DFT results

tetragonal Ba<sub>2</sub>RuNbO<sub>6</sub> in P4/mmm, No. 123 / PBE / mean density of states in a window of roughly ±0.2 eV centred on E<sub>F</sub> 0.268 states/eV per atom / largest single-site spin moment (m<sub>max</sub>) 0.888 μ_B
orthorhombic Hf<sub>4</sub>Zr<sub>3</sub>Sn in Pmm2, No. 25 / r2SCAN / mean density of states in a window of roughly ±0.2 eV centred on E<sub>F</sub> 0.818 states/eV per atom
orthorhombic TaVO<sub>4</sub> in Cmmm, No. 65 / PBE / mean density of states in a window of roughly ±0.2 eV centred on E<sub>F</sub> 0.496 states/eV per atom / spin polarisation in the vicinity of the Fermi level 91.39 % / largest single-site spin moment (m<sub>max</sub>) 1.938 μ_B
collapsed tetragonal CaFe2As2 in I4/mmm / LAK / mean density of states in a window of roughly ±0.2 eV centred on E<sub>F</sub> 0.452 states/eV per atom
D022 VNi<sub>3</sub> / PBE / mean density of states in a window of roughly ±0.2 eV centred on E<sub>F</sub> 0.697 states/eV per atom / mean magnitude of the group velocity on the Fermi surface 2.634 10⁵ m/s / unscreened plasma energy averaged over polarisation directions 3.745 eV / Drude plasma frequency for light polarized in the basal plane 3.807 eV / free-carrier plasma energy in the c direction 3.618 eV / orientation-averaged ρλ product 12.07 10⁻¹⁶ Ω m²
orthorhombic SrSnS<sub>3</sub> in Amm2, No. 38, at 4.5 GPa / PBE / mean density of states in a window of roughly ±0.2 eV centred on E<sub>F</sub> 0.210 states/eV per atom
theta-dinickel silicide in P6<sub>3</sub>/mmc, No. 194, at 10 GPa / PBE / mean density of states in a window of roughly ±0.2 eV centred on E<sub>F</sub> 0.536 states/eV per atom
rhombohedral PbZnSeTe in R3m, No. 160 / LDA (VWN) / mean density of states in a window of roughly ±0.2 eV centred on E<sub>F</sub> 0.115 states/eV per atom
Fe in Fm-3m, +1.6% biaxial strain in the (001) plane / PBE (remark: doubtful) / mean density of states in a window of roughly ±0.2 eV centred on E<sub>F</sub> 1.775 states/eV per atom / mean magnitude of the group velocity on the Fermi surface 3.458 10⁵ m/s / strain energy E<sub>s</sub> 7.196 meV atom⁻¹ / ⟨σ<sub>∥</sub>⟩ (tension positive) 6.615 GPa
cubic Zr<sub>3</sub>Cu in Pm-3m, No. 221, -0.5% uniaxial strain along [111] / PBE / mean density of states in a window of roughly ±0.2 eV centred on E<sub>F</sub> 1.264 states/eV per atom / mean magnitude of the group velocity on the Fermi surface 2.839 10⁵ m/s
tetragonal MoAs (molybdenum monoarsenide) in I4<sub>1</sub>md, No. 109, on the lattice of TaAs / r2SCAN / mean density of states in a window of roughly ±0.2 eV centred on E<sub>F</sub> 0.720 states/eV per atom / mean magnitude of the group velocity on the Fermi surface 3.383 10⁵ m/s
monoclinic PdNi<sub>3</sub>Si<sub>4</sub> in Pm, No. 6 / LDA / mean density of states in a window of roughly ±0.2 eV centred on E<sub>F</sub> 0.276 states/eV per atom
AuSb4 in C2/c / WC / mean density of states in a window of roughly ±0.2 eV centred on E<sub>F</sub> 0.497 states/eV per atom
orthorhombic Pd<sub>2</sub>Ag in Cmcm, No. 63, at 8 GPa / PBEsol / mean density of states in a window of roughly ±0.2 eV centred on E<sub>F</sub> 0.889 states/eV per atom
monoclinic Li<sub>2</sub>ScTaS<sub>4</sub> in P2/m, No. 10 / PBE / mean density of states in a window of roughly ±0.2 eV centred on E<sub>F</sub> 0.361 states/eV per atom
CdHgAsF in R3m / PBE / mean density of states in a window of roughly ±0.2 eV centred on E<sub>F</sub> 0.259 states/eV per atom / mean magnitude of the group velocity on the Fermi surface 3.957 10⁵ m/s
hexagonal LiNbNCl in P-6m2, No. 187 / WC / mean density of states in a window of roughly ±0.2 eV centred on E<sub>F</sub> 0.524 states/eV per atom
orthorhombic NbVN<sub>2</sub> in Imm2, No. 44 / PBE / mean density of states in a window of roughly ±0.2 eV centred on E<sub>F</sub> 0.148 states/eV per atom
tetragonal CoPtAl<sub>2</sub> in P4/mmm, No. 123 / optB86b-vdW / mean density of states in a window of roughly ±0.2 eV centred on E<sub>F</sub> 0.362 states/eV per atom / mean magnitude of the group velocity on the Fermi surface 6.179 10⁵ m/s / spin polarisation in the vicinity of the Fermi level 15.64 % / largest single-site spin moment (m<sub>max</sub>) 0.758 μ_B
orthorhombic ordered Hf<sub>0.5</sub>Ti<sub>0.5</sub>Si in Pmn2<sub>1</sub>, No. 31 / PBEsol / mean density of states in a window of roughly ±0.2 eV centred on E<sub>F</sub> 0.281 states/eV per atom
monoclinic ordered NiGe<sub>0.25</sub>Si<sub>0.75</sub> in Pm, No. 6 / PBE / mean density of states in a window of roughly ±0.2 eV centred on E<sub>F</sub> 0.301 states/eV per atom
Co2NiCu in Pmm2 / r2SCAN / mean density of states in a window of roughly ±0.2 eV centred on E<sub>F</sub> 0.842 states/eV per atom / mean magnitude of the group velocity on the Fermi surface 3.210 10⁵ m/s / spin polarisation in the vicinity of the Fermi level -67.40 % / largest single-site spin moment (m<sub>max</sub>) 1.919 μ_B
tetragonal PbZnSSe in P4/mmm, No. 123, on the lattice of PbCdSSe / r2SCAN / mean density of states in a window of roughly ±0.2 eV centred on E<sub>F</sub> 0.186 states/eV per atom / mean magnitude of the group velocity on the Fermi surface 6.854 10⁵ m/s
cubic Si (elemental silicon) in Pm-3m, No. 221, +2% biaxial strain in the (111) plane / LDA / mean density of states in a window of roughly ±0.2 eV centred on E<sub>F</sub> 0.442 states/eV per atom / mean magnitude of the group velocity on the Fermi surface 12.61 10⁵ m/s / strain energy E<sub>s</sub> 4.640 meV atom⁻¹ / ⟨σ<sub>∥</sub>⟩ (tension positive) 1.745 GPa